Computed values

Ba₂CaSn₂ (C2/m) by DFT (r2SCAN) => mean Bader charge on barium atoms 1.18 e, mean Bader charge on calcium atoms 1.29 e, mean Bader charge on tin atoms -1.82 e
NiPt₈ (I4/mmm) by DFT (r2SCAN) => mean Bader charge on nickel atoms 0.59 e, mean Bader charge on platinum atoms -0.07 e
C₁₁H₁₄BCoF₄ (Cc) by r2SCAN+rVV10 => mean Bader charge on cobalt atoms 0.80 e, mean Bader charge on boron atoms 2.51 e, mean Bader charge on carbon atoms -0.11 e, mean Bader charge on hydrogen atoms 0.10 e, mean Bader charge on fluorine atoms -0.87 e
NaPH (P1) by DFT (r2SCAN) => mean Bader charge on sodium atoms 0.85 e, mean Bader charge on phosphorus atoms -0.26 e, mean Bader charge on hydrogen atoms -0.59 e
Sc2Rh4Ir2B (I4/mmm) by DFT (r2SCAN) => mean Bader charge on scandium atoms 1.66 e, mean Bader charge on rhodium atoms -0.46 e, mean Bader charge on iridium atoms -0.82 e, mean Bader charge on boron atoms 0.19 e
ThSiTe (I4/mmm) by r2SCAN+rVV10 => mean Bader charge on thorium atoms 1.81 e, mean Bader charge on silicon atoms -0.79 e, mean Bader charge on tellurium atoms -1.02 e
CsTe4 (P21/c) by r2SCAN+rVV10 => mean Bader charge on cesium atoms 0.78 e, mean Bader charge on tellurium atoms -0.20 e
PdGeS3 (C2/m) by r2SCAN+rVV10 => mean Bader charge on palladium atoms 0.38 e, mean Bader charge on germanium atoms 1.38 e, mean Bader charge on sulfur atoms -0.59 e